Computed values

[DFT-PBE] Nb4TaN5 (R-3m): E_form = -1.03 eV atom⁻¹
[DFT-PBE] Mg2SnHfO6 (R3) (remark: doubtful: it includes the strain energy of another functional's geometry): E_form = -2.57 eV atom⁻¹
[DFT-PBEsol] Ta3AlC2 (P63/mmc): E_form = -0.64 eV atom⁻¹
[DFT-PBE] RuNi3N (C2/m): E_form = 0.17 eV atom⁻¹